{"compound": "Al1 In2 Mn1 O6", "space_group": "P6̄m2", "system": "superlattice, 1/1 stacking", "method": "MACE-MPA-0 (machine-learned potential)", "volume [Å³/atom]": 11.7}
{"compound": "Ge2 S1 Se1 Sn2 Te2", "space_group": "Pm", "system": "superlattice, 1/1 stacking", "method": "GGA-PBEsol", "remark": "doubtful: the gap is so narrow that the bands may be inverted", "mean electron mass [m_e]": 0.40}
{"compound": "SnPbP2", "space_group": "P2/m", "system": "1 + 1 superlattice", "method": "revTPSS", "density of states within about 0.4 eV of the Fermi level [states/eV per atom]": 0.168}
{"compound": "Ce1 Cu1 P2 Zn1", "space_group": "P3m1", "method": "GGA-PBE", "volume [Å³/atom]": 18.7}
{"compound": "Mo1 Nb1 S2 Se2", "space_group": "Cm", "system": "superlattice, 1/1 stacking", "method": "LDA", "remark": "doubtful", "density of states within about 0.4 eV of the Fermi level [states/eV per atom]": 0.453}
{"compound": "Ag1 Co2 Zn1", "space_group": "C2/m", "method": "LDA", "net moment [μB/atom]": 0.64}
{"compound": "CuAu-ordered Ga2PAs", "space_group": "P-4m2", "method": "GGA-PBEsol", "hole mass (harmonic mean over directions) [m_e]": 0.143, "shear modulus (Hill average) [GPa]": 47.96, "Young's modulus (Hill average) [GPa]": 119.1, "elastic constant C11 [GPa]": 149.6, "elastic constant C12 [GPa]": 26.84, "elastic constant C13 [GPa]": 54.46}
{"compound": "Cd1 Mg3 S2 Se2", "space_group": "Pm", "system": "superlattice, 2/2 stacking", "method": "r²SCAN", "hole mass (harmonic mean over directions) [m_e]": 0.708}